[r²SCAN+rVV10] Ba2GeP2 (P21/c), temp. 300 K: cubic-to-harmonic force ratio in percent at classical thermal displacements = 19, four-phonon scattering as a percentage of all scattering of heat-carrying phonons = 5, coherences' conductivity κ_C as a percentage of total lattice thermal conductivity = 5
[r²SCAN+U] manganese scandium oxide MnScO3 (P21/c), temp. 300 K: cubic-to-harmonic force ratio in percent at classical thermal displacements = 15, four-phonon scattering as a percentage of all scattering of heat-carrying phonons = 18, coherences' conductivity κ_C as a percentage of total lattice thermal conductivity = 32